CuSnO2 [P4mm], sheet, 2 layers
functional: LDA
remark: doubtful
E_vac − EF: 5.38 eV

Cd3SSe2 [P-3m1, No. 164], (10-10)-oriented surface, 13.6 Å film
functional: PBEsol
E_vac − EF: 4.50 eV

L11 CoPt [R-3m], (11-20) surface, 9.3 Å film
functional: LDA
E_vac − EF: 4.92 eV

TiCoSi [P-62m], (10-10) surface, 5.2 Å film
functional: PBE
E_vac − EF: 3.73 eV

K2Au3 [Immm], (100) surface, 9.7 Å film
functional: r2SCAN
remark: doubtful
E_vac − EF: 2.78 eV

CoNiGeSi [Pmc21], (010) surface, 5.8 Å film
functional: LDA
E_vac − EF: 4.62 eV

orthorhombic NiGe [Pnma], (100) surface, 5.3 Å film
functional: PBEsol
E_vac − EF: 4.52 eV

Ge2NiTi [Pmn21, No. 31], (100)-oriented surface, 3.9 Å film
functional: r2SCAN
E_vac − EF: 4.59 eV

NbWMo2 [Cmm2], (010) surface, 4.5 Å film
functional: PBE
E_vac − EF: 4.46 eV

CoRuSi2 [P4/mmm, No. 123], (110)-oriented surface, 8.1 Å film
functional: WC
E_vac − EF: 4.77 eV

MoReS2Te2 [Imm2, No. 44], (110)-oriented surface, 15.0 Å film
functional: PBEsol
E_vac − EF: 4.75 eV

AgCu3Pt [R3m, No. 160], (11-20)-oriented surface, 5.5 Å film
functional: r2SCAN
E_vac − EF: 4.43 eV